PBEsol ΔSCF on r²SCAN+rVV10 geometries gives a C atom (in C2H5; bonded to 3 H and C) of reacted EtI (split into C2H5 (on Ru) and I (on Ru)) on clean Ru(0001) surface (surface coverage 0.99 nm⁻²) (remark: its lab check passed, but had no case like this; other products may be lower) a core-level C 1s binding energy (from the Fermi level, calibrated to one measured line) of 284.34 eV.